DFT results

| formula | symmetry | case | method | result |
|---|---|---|---|---|
| MnMg3Te4 | Pmn2_1 | - | r2SCAN+rVV10 | average on-site harmonic force constant for magnesium 79 N/m; average on-site harmonic force constant for manganese 88 N/m; average on-site harmonic force constant for tellurium 95 N/m |
| BiCa2BaAs | P4mm | hole-type charge carriers | r2SCAN with spin–orbit coupling | thermoelectric power at 900 K and a carrier density of 1e+18 cm⁻³ 707 μV K⁻¹; thermoelectric power at 900 K and a carrier density of 1e+19 cm⁻³ 515 μV K⁻¹; thermoelectric power at 900 K and a carrier density of 1e+20 cm⁻³ 319 μV K⁻¹; thermoelectric power at 900 K and a carrier density of 1e+21 cm⁻³ 135 μV K⁻¹ |